Calculated properties

Task: estimate the PBEsol result for tetragonal ordered InP0.5As0.5 (P-4m2, no. 115) (remark: doubtful: it includes the strain energy of another functional's geometry).
Answer: energy of formation -0.2 eV per atom

Q: What does PBE give for monoclinic Fe-Cu-Pt-Ni compound Fe2CuPtNi4 (P2/m, no. 10) (2 + 2 superlattice)?
A: The energy of formation is 0.0 eV per atom.

Task: estimate the revPBE result for monoclinic W-Re-Mo compound W6ReMo (P2/m, no. 10) (2 + 2 superlattice) (remark: doubtful: it includes the strain energy of another functional's geometry).
Answer: energy of formation 0.1 eV per atom

Q: What does PBE give for cubic BaSrHfSnO6 (F-43m, no. 216) (1 + 1 superlattice)?
A: The energy of formation is -2.8 eV per atom.

Q: What does PBE+D3 give for a free-standing 2D crystal of indium selenide (InSe) (remark: doubtful: it includes the strain energy of another functional's geometry)?
A: The energy of formation is -0.5 eV per atom.

Q: What does PBEsol give for orthorhombic ordered Al0.5Ga0.5Sb (C222, no. 21)?
A: The energy of formation is 0.0 eV per atom.

Q: What does TPSS give for orthorhombic iron manganese boride (FeMnB2) (Pmn21, no. 31) (remark: doubtful: it includes the strain energy of another functional's geometry)?
A: The energy of formation is -0.5 eV per atom.

Q: What does PET-OMat-S (machine-learned potential) give for tetragonal ordered EuSe0.5Te0.5 (P4/mmm, no. 123)?
A: The energy of formation is -1.8 eV per atom.

Task: estimate the SevenNet-0 (machine-learned potential) result for tetragonal Ti-Ru-Al compound TiRu2Al (P4/mmm, no. 123).
Answer: energy of formation -0.8 eV per atom

Q: What does optB88-vdW give for tetragonal palladium cobalt nickel silicide (Pd2CoNiSi4) (P4mm, no. 99) (1 + 1 superlattice)?
A: The energy of formation is -0.3 eV per atom.

Task: estimate the PBEsol result for monoclinic zirconium tungsten tin selenide (ZrWSn2Se8) (C2/m, no. 12) (remark: doubtful: it includes the strain energy of another functional's geometry).
Answer: energy of formation -0.5 eV per atom

Task: estimate the MACE-MPA-0 (machine-learned potential) result for AlGaPAs (R3m) (2 + 2 superlattice).
Answer: energy of formation -0.5 eV per atom

Task: estimate the SCAN result for orthorhombic SnPbGeSi (Pmm2, no. 25) (1 + 1 superlattice) (remark: doubtful: it includes the strain energy of another functional's geometry).
Answer: energy of formation 0.2 eV per atom

Task: estimate the PBE result for HfZrCN (P3m1).
Answer: energy of formation -1.2 eV per atom

Q: What does PBEsol give for monoclinic Na2MgGeO4 (C2/m, no. 12)?
A: The energy of formation is -2.0 eV per atom.

Task: estimate the PET-OMat-S (machine-learned potential) result for tetragonal In-Mn-Ni compound In2MnNi (P4/mmm, no. 123).
Answer: energy of formation 0.1 eV per atom

Q: What does SevenNet-0 (machine-learned potential) give for orthorhombic Ta-Mo compound Ta2Mo (Fmmm, no. 69)?
A: The energy of formation is -0.2 eV per atom.

Task: estimate the PBE result for tetragonal Mn-Co-Ni compound MnCoNi (I4mm, no. 107) (remark: doubtful: it includes the strain energy of another functional's geometry).
Answer: energy of formation 0.1 eV per atom

Task: estimate the MACE-MPA-0 (machine-learned potential) result for trigonal indium gallium phosphide (In2GaP3) (P3m1, no. 156).
Answer: energy of formation -0.3 eV per atom

Q: What does PBE give for monoclinic GeZrO4 (Pc, no. 7)?
A: The energy of formation is -2.5 eV per atom.

Q: What does PBEsol give for trigonal ordered Hg0.5Zn0.5Te (P3m1, no. 156)?
A: The energy of formation is -0.2 eV per atom.

Task: estimate the PBE result for MoWO6 (P4mm) (1 + 1 superlattice) (remark: doubtful: it includes the strain energy of another functional's geometry).
Answer: energy of formation -2.0 eV per atom

Task: estimate the PET-OMat-S (machine-learned potential) result for monoclinic ordered NaSbS1.5Te0.5 (Cm, no. 8).
Answer: energy of formation -0.6 eV per atom

Task: estimate the PBE+D3(BJ) result for Zr2Br3Cl3 (P-62m).
Answer: energy of formation -1.8 eV per atom